trigonal BiPdSbO₆ [P312, No. 149] | DFT (r2SCAN) | E_f: -1.2 eV/atom